DFT results

According to GGA-PBEsol, NiNbZrHfSi4 (Pm, monoclinic) ((1,1) superlattice) (remark: doubtful: it includes the strain energy of another functional's geometry) has an energy of formation of -0.6 eV per atom.
At the PET-OMat-S (machine-learned potential) level, Al4NiRhRuCu (Pmm2, orthorhombic) ((1,1) superlattice) shows an energy of formation of -0.7 eV per atom.
At the GGA-PBEsol level, Ti2V2Si3Pd (Pmmm) shows an energy of formation of -0.5 eV per atom.
According to SevenNet-0 (machine-learned potential), HfYC4 (Pmmm, orthorhombic) has an energy of formation of 0.1 eV per atom.
According to GGA-PBEsol, InAlGa2As2Sb2 (Pm, monoclinic) ((1,1) superlattice) has an energy of formation of -0.2 eV per atom.
At the GGA-PBE level, BiAgBa (P6_3/mmc, hexagonal) shows an energy of formation of -0.7 eV per atom.
According to LDA, Sc2TaNbO8 (P-1) (2 + 2 superlattice) has an energy of formation of -3.5 eV per atom.
According to GGA-PBEsol, BiCd2Ba2AsF2 (P4mm, tetragonal) ((1,1) superlattice) (remark: doubtful: it includes the strain energy of another functional's geometry) has an energy of formation of -1.8 eV per atom.
According to GGA-PBEsol, Ga2Ag2SeSTe2 (P3m1, trigonal) ((2,2) superlattice) has an energy of formation of -0.2 eV per atom.
At the GGA-PBE level, hexagonal GaInO3 (P6_3/mmc, hexagonal) shows an energy of formation of -1.7 eV per atom.
At the GGA-PBE level, zinc-blende SiGe shows an energy of formation of 0.0 eV per atom.
At the LDA level, SnTiS2Se2 (P3m1, trigonal) (remark: doubtful: it includes the strain energy of another functional's geometry) shows an energy of formation of -0.9 eV per atom.
According to PET-OMAD-S (machine-learned potential), MoVTi (Imma, orthorhombic) has an energy of formation of 0.3 eV per atom.
According to GGA-PBEsol, AgNiMo2 (Pmm2, orthorhombic) (remark: doubtful: it includes the strain energy of another functional's geometry) has an energy of formation of 0.3 eV per atom.
According to LAK, MoVS2TeSe (P3m1) (2 + 2 superlattice) (remark: doubtful: it includes the strain energy of another functional's geometry) has an energy of formation of -0.7 eV per atom.
At the revPBE level, CoRu2W (P-6m2, hexagonal) shows an energy of formation of 0.2 eV per atom.